Computed values

DFT-PBE run on BaSrIn2O5 (Cm) finished: excess enthalpy over a mechanical mixture of Ima2 Ba2In2O5 and Ima2 Sr2In2O5 = 10.00 meV atom⁻¹